DFT results

CCSD(T)//ωB97X-D3(BJ) run on dissociative electron capture by Sc(NH2)2 in the gas phase giving Sc(NH2) + NH2⁻ (remark: not checked against measurements; spin-contaminated) finished: thermochemical reaction threshold ΔE(0 K) = 3.12 eV
ωB97M-V//ωB97X-D3(BJ) run on gas-phase dissociative electron attachment e⁻ + GeHEt → GeH⁻ + C2H5 (remark: not checked against measurements) finished: thermochemical reaction threshold ΔE(0 K) = 1.46 eV
B2GP-PLYP-D3(BJ)//ωB97X-D3(BJ) run on the gas-phase dissociative electron attachment e⁻ + InMe2F → InMe2 + F⁻ (remark: not checked against measurements) finished: thermochemical reaction threshold ΔE(0 K) = 1.83 eV
PBE0-D3(BJ)//ωB97X-D3(BJ) run on reaction IrOBr2(g) + e⁻ → IrBr2⁺(g) + O⁻(g) + e⁻ (remark: not checked against measurements; a ground state's spin is unsure) finished: thermochemical reaction threshold ΔE(0 K) = 12.35 eV
B2GP-PLYP-D3(BJ)//ωB97X-D3(BJ) run on the gas-phase dissociative electron attachment e⁻ + NiCp2 → NiCp + Cp⁻ (remark: not checked against measurements) finished: thermochemical reaction threshold ΔE(0 K) = 1.17 eV
PBE0-D3(BJ)//ωB97X-D3(BJ) run on the gas-phase dissociative ionization e⁻ + MoCl(PMe3) → Mo(PMe3) + Cl⁺ + 2 e⁻ (remark: not checked against measurements; a ground state's spin is unsure) finished: thermochemical reaction threshold ΔE(0 K) = 17.97 eV
CCSD(T)//ωB97X-D3(BJ) run on gas-phase ion-pair formation e⁻ + ZnMeBr → ZnMe⁺ + Br⁻ + e⁻ (remark: not checked against measurements) finished: thermochemical reaction threshold ΔE(0 K) = 8.16 eV
ωB97M-V//ωB97X-D3(BJ) run on the gas-phase dissociative ionization e⁻ + ZnEt(SMe) → ZnEt + SMe⁺ + 2 e⁻ (remark: not checked against measurements) finished: thermochemical reaction threshold ΔE(0 K) = 12.52 eV